Computed values

Ge₂Se₃Cl₂ (Imm2)
functional: r2SCAN+D4
magnetic moment per atom: 0.0 μB per atom

Li2Cd2In (R-3m)
functional: DFT (r2SCAN)
solar absorptance of a flat surface: 24 %
plasmonic FOM (−Re ε/Im ε) at 300 nm: 2.18
R at 300 nm: 77 %
daylight transmittance at a film thickness of 10 nm: 21 %
polarization-dependent reflectance difference (300 nm): 12 points
ratio of the second-largest to the largest principal plasma energy: 0.84

AlSiCN (P3m1)
functional: r2SCAN+D4
ρ_calc: 3.26 g cm⁻³
energy relative to competing phases: 39 meV/atom

MgCdIn (I41/amd)
functional: DFT (r2SCAN)
volume: 22 Å^3/atom

HIO (Pnma)
functional: r2SCAN+D4
ρ_calc: 3.71 g cm⁻³

LaAcI₂Br₄ (Pm)
functional: r2SCAN+rVV10
magnetic moment per atom: 0.0 μB per atom

CdGaPS (Cc)
functional: DFT (r2SCAN)
electron effective mass: 0.14 m0

vacancy-ordered double perovskite cesium hafnium bromide (Fm3̄m)
functional: r2SCAN+rVV10
magnetic moment per atom: 0.0 μB per atom